Simulation summary

r2SCAN+rVV10 run on MgZnO2 in P-4m2 finished: V/N = 11.7 Å3/atom
Stillinger-Weber (force field) run on rhombohedral ordered ZnS0.4Se0.4Te0.2 in R3m, #160, (10-10) in-plane biaxial strain of +2.4% finished: V/N = 23.6 Å3/atom